DFT results

| Crystal | Space group | System | Method | Result |
|---|---|---|---|---|
| Hf₈CN₅ | #8 | - | DFT (PBEsol) | D(E) averaged from about 0.4 eV below to about 0.4 eV above EF 0.461 states/eV per atom |
| GaTi₄Ge₇ | #5 | neutral V_Ti (next to 10 Ge), 48-atom simulation cell | r2SCAN meta-GGA | D(E) averaged from about 0.4 eV below to about 0.4 eV above EF 0.327 states/eV per atom |
| ZnMg₃Ba₂ | #166 | - | HSE06 hybrid DFT | D(E) averaged from about 0.4 eV below to about 0.4 eV above EF 0.811 states/eV per atom |
| Sn₂IrZr₆ | #189 | As_Sn, 1 out of 6 | DFT (PBEsol) | D(E) averaged from about 0.4 eV below to about 0.4 eV above EF 0.956 states/eV per atom |
| PtAlCuTi₂ | #38 | - | DFT (PBEsol) | D(E) averaged from about 0.4 eV below to about 0.4 eV above EF 0.967 states/eV per atom |
| Ti₆N₂O | #162 | neutral V_N, 27-atom simulation cell | r2SCAN meta-GGA | D(E) averaged from about 0.4 eV below to about 0.4 eV above EF 0.640 states/eV per atom |
| CoMo₁₅ | #221 | neutral Co_Mo (site 1 of 4), 32-atom simulation cell | DFT (PBEsol) | D(E) averaged from about 0.4 eV below to about 0.4 eV above EF 0.857 states/eV per atom; spin polarisation near the Fermi level -8.11 %; M_tot per cell 5.03 μB; maximum site-projected spin moment 1.305 μB |
| MnCoCaGe₂ | #119 | Pb_Ge, 1 out of 10 | DFT (PBEsol) | D(E) averaged from about 0.4 eV below to about 0.4 eV above EF 0.617 states/eV per atom; spin polarisation near the Fermi level -18.95 %; M_tot per cell 12 μB; maximum site-projected spin moment 2.506 μB |
| MoWSiGe₃ | #8 | neutral V_Ge (next to 3 Ge, 3 Mo, 2 Si and 2 W), 36-atom simulation cell | DFT (PBEsol) | D(E) averaged from about 0.4 eV below to about 0.4 eV above EF 0.346 states/eV per atom |
| Co₆CaAs₄ | #187 | - | HSE06 hybrid DFT | D(E) averaged from about 0.4 eV below to about 0.4 eV above EF 0.458 states/eV per atom |
| EuIrAl4Si2 | P4/mmm | Ni substituting for Ir, 1 in 4 | r2SCAN meta-GGA | D(E) averaged from about 0.4 eV below to about 0.4 eV above EF 0.410 states/eV per atom; spin polarisation near the Fermi level 48.82 %; M_tot per cell 27.51 μB; maximum site-projected spin moment 6.830 μB |
| IrCoCu2Al6 | P3m1 | - | vdW-DF | D(E) averaged from about 0.4 eV below to about 0.4 eV above EF 0.283 states/eV per atom |
| CuIr₄SrBaSb₃ | #24 | - | LDA (VWN) | D(E) averaged from about 0.4 eV below to about 0.4 eV above EF 0.569 states/eV per atom |
| Ba6GaSb2 | P31m | neutral B interstitial, 27-atom cell | r2SCAN meta-GGA | D(E) averaged from about 0.4 eV below to about 0.4 eV above EF 0.691 states/eV per atom |
| hP12-WB₂ | - | - | PBEsol+SOC | D(E) averaged from about 0.4 eV below to about 0.4 eV above EF 0.269 states/eV per atom |
| Ni₁₂Pt₂Ge₇ | #174 | - | r2SCAN+SOC | D(E) averaged from about 0.4 eV below to about 0.4 eV above EF 0.443 states/eV per atom |
| V₂CGe | #160 | neutral Vac_V (site 1 of 2), 28-atom simulation cell | vdW-DF2 | D(E) averaged from about 0.4 eV below to about 0.4 eV above EF 0.609 states/eV per atom |
| MnAsS₄ | - | Sn_As in a sheet, 1 out of 6 | HSE06 hybrid DFT | D(E) averaged from about 0.4 eV below to about 0.4 eV above EF 0.148 states/eV per atom; spin polarisation near the Fermi level -0.53 %; M_tot per cell 14.19 μB; maximum site-projected spin moment 3.257 μB |
| Sn4Ge5Si7 | Cm | P substituting for Si (site 1 of 7), 1 in 14 | HSE12 | D(E) averaged from about 0.4 eV below to about 0.4 eV above EF 0.143 states/eV per atom |
| La3YGa4 | P4/mmm | - | vdW-DF2 | D(E) averaged from about 0.4 eV below to about 0.4 eV above EF 0.708 states/eV per atom |
| Al₂GaZnMg | #107 | In_Al, 1 out of 10 | DFT-LDA | D(E) averaged from about 0.4 eV below to about 0.4 eV above EF 0.237 states/eV per atom |
| Zn₃Mg₅ | #193 | - | SCAN+rVV10 | D(E) averaged from about 0.4 eV below to about 0.4 eV above EF 0.342 states/eV per atom |
| Sn₃Ti₅ | #193 | Rh_Ti (8-fold site), 1 out of 20 | r2SCAN meta-GGA | D(E) averaged from about 0.4 eV below to about 0.4 eV above EF 0.873 states/eV per atom |
| SrRuFeGe2 | I-4m2 | - | HSE06 hybrid DFT | D(E) averaged from about 0.4 eV below to about 0.4 eV above EF 0.285 states/eV per atom; spin polarisation near the Fermi level 18.64 %; maximum site-projected spin moment 3.060 μB |
| Pt₅Fe | #12 | Co_Pt (site 2 of 3), 1 out of 40 | r2SCAN meta-GGA | D(E) averaged from about 0.4 eV below to about 0.4 eV above EF 0.856 states/eV per atom; maximum site-projected spin moment 3.516 μB |
| Cu₄Hf₃Si₄ | #12 | Ga_Si (3-fold site), 1 out of 12 | r2SCAN+D3(BJ)+SOC | D(E) averaged from about 0.4 eV below to about 0.4 eV above EF 0.359 states/eV per atom |
| Ta₂Si | #62 | - | r2SCAN meta-GGA | D(E) averaged from about 0.4 eV below to about 0.4 eV above EF 0.332 states/eV per atom |
| Rb2CaAgF6 | P4/mmm | neutral F vacancy (next to 2 Ca), 30-atom cell | DFT (PBEsol) | D(E) averaged from about 0.4 eV below to about 0.4 eV above EF 0.171 states/eV per atom |
| HfTiFe2Ir2Ga2 | P-4m2 | neutral Hf-on-Ti antisite, 32-atom cell | r2SCAN meta-GGA | D(E) averaged from about 0.4 eV below to about 0.4 eV above EF 0.220 states/eV per atom |
| Co₆IrTi | #123 | Ni_Ir, 1 out of 4 | DFT (PBEsol) | D(E) averaged from about 0.4 eV below to about 0.4 eV above EF 1.410 states/eV per atom; spin polarisation near the Fermi level -14.39 %; M_tot per cell 22.2 μB; maximum site-projected spin moment 1.119 μB |
| SrPdAuGa2 | Cmme | neutral Pd vacancy, 30-atom cell | r2SCAN meta-GGA | D(E) averaged from about 0.4 eV below to about 0.4 eV above EF 0.440 states/eV per atom |
| Sc₂TeSe | #194 | S_Te, 1 out of 8 | r2SCAN+SOC | D(E) averaged from about 0.4 eV below to about 0.4 eV above EF 0.484 states/eV per atom |